{"compound": "ordered W0.4Mo0.6S0.8Se1.2", "space_group": "Cm", "method": "rev-vdW-DF2", "remark": "doubtful: it includes the strain energy of another functional's geometry", "formation energy from the elements [eV/atom]": -0.77}
{"compound": "Ba6As4BiSb", "space_group": "P31m", "method": "PET-OMAD-S (machine-learned potential)", "formation energy from the elements [eV/atom]": -0.99}
{"compound": "In8Au3Pd2", "space_group": "Cmmm", "method": "WC", "remark": "doubtful: it includes the strain energy of another functional's geometry", "formation energy from the elements [eV/atom]": -0.30}
{"compound": "GaSO3H", "space_group": "P-1", "method": "vdW-DF-cx", "formation energy from the elements [eV/atom]": -1.16}
{"compound": "PuRu", "space_group": "Pm-3m", "method": "PBEsol", "remark": "doubtful", "formation energy from the elements [eV/atom]": -0.26}
{"compound": "Y4AlS6", "space_group": "C2", "method": "r²SCAN", "formation energy from the elements [eV/atom]": -2.02}
{"compound": "ZnCoZrSc", "space_group": "F-43m", "method": "HSE06", "formation energy from the elements [eV/atom]": -0.14}
{"compound": "In3TiZr4", "space_group": "I4/mmm", "method": "r²SCAN", "formation energy from the elements [eV/atom]": -0.33}
{"compound": "Pd3CuIr4", "space_group": "C222", "method": "HSE06", "formation energy from the elements [eV/atom]": 0.13}
{"compound": "ordered Cd0.25Hg0.25Zn0.5Te0.75Se0.25", "space_group": "Pm", "method": "GAM", "formation energy from the elements [eV/atom]": -0.29}
{"compound": "PbMgSSe", "space_group": "P2/m", "method": "PBEsol", "formation energy from the elements [eV/atom]": -0.90}
{"compound": "Ni6W7", "space_group": "R-3m", "method": "r²SCAN", "formation energy from the elements [eV/atom]": 0.03}
{"compound": "IrCo5V5Ti", "space_group": "Cm", "method": "HSE06", "remark": "doubtful: it includes the strain energy of another functional's geometry", "formation energy from the elements [eV/atom]": -0.41}
{"compound": "PbFrCO3F", "space_group": "P-6m2", "method": "r2SCAN+rVV10", "formation energy from the elements [eV/atom]": -1.94}
{"compound": "TaV4Ga3", "space_group": "Immm", "method": "r²SCAN", "formation energy from the elements [eV/atom]": -0.21}
{"compound": "AgAuScY", "space_group": "P4mm", "method": "PET-OMAD-S (machine-learned potential)", "formation energy from the elements [eV/atom]": -0.58}
{"compound": "GdO2", "space_group": "C2/m", "method": "r²SCAN", "formation energy from the elements [eV/atom]": -3.12}
{"compound": "Sb2Ga2O4SeS", "space_group": "I4mm", "method": "PBEsol", "formation energy from the elements [eV/atom]": -1.21}
{"compound": "CaSrNI", "space_group": "R-3m", "method": "r2SCAN+D3(BJ)-ATM+SOC", "remark": "doubtful: it includes the strain energy of another functional's geometry", "formation energy from the elements [eV/atom]": -1.46}
{"compound": "RhLaBa2", "space_group": "P4/nmm", "method": "LDA", "remark": "doubtful: it includes the strain energy of another functional's geometry", "formation energy from the elements [eV/atom]": -0.26}
{"compound": "KRbS", "space_group": "Pnma", "method": "PBEsol", "formation energy from the elements [eV/atom]": -1.07}
{"compound": "InS (indium monosulfide)", "space_group": "I4/mcm", "experiment": "InS (Pnnm): formation enthalpy = -138.1 kJ/mol (298.15 K)", "method": "PET-MAD-S 1.6 (machine-learned potential)", "formation energy from the elements [eV/atom]": -0.60}
{"compound": "Al2Si2TeSe", "space_group": "P2/m", "method": "rev-vdW-DF2", "formation energy from the elements [eV/atom]": -0.38}
{"compound": "Zn2Hg3Mg2Te7", "space_group": "Cm", "method": "LDA", "remark": "doubtful: it includes the strain energy of another functional's geometry", "formation energy from the elements [eV/atom]": -0.39}
{"compound": "Pt2TaSe4STe", "space_group": "Cm", "method": "rev-vdW-DF2", "formation energy from the elements [eV/atom]": -0.44}
{"compound": "CuGe3As4", "space_group": "Pmn21", "method": "SCAN+rVV10", "remark": "doubtful: it includes the strain energy of another functional's geometry", "formation energy from the elements [eV/atom]": 0.03}
{"compound": "ordered In0.75Al0.25P0.5Sb0.25As0.25", "space_group": "Cm", "method": "MACE-MPA-0 (machine-learned potential)", "formation energy from the elements [eV/atom]": -0.24}
{"compound": "Lu4Ca3O9", "space_group": "R3", "method": "PBEsol+D3", "remark": "doubtful: it includes the strain energy of another functional's geometry", "formation energy from the elements [eV/atom]": -3.55}
{"compound": "ordered SnTe0.75Se0.25", "space_group": "Pm-3m", "method": "PBEsol", "formation energy from the elements [eV/atom]": -0.31}
{"compound": "Hg2CdSe3", "space_group": "Cc", "method": "PBEsol", "formation energy from the elements [eV/atom]": -0.33}
{"compound": "Rh3NiGa2", "space_group": "P4/mmm", "method": "r²SCAN", "formation energy from the elements [eV/atom]": -0.49}
{"compound": "BiLaO4", "space_group": "C2/c", "method": "rSCAN", "remark": "doubtful: it includes the strain energy of another functional's geometry", "formation energy from the elements [eV/atom]": -2.21}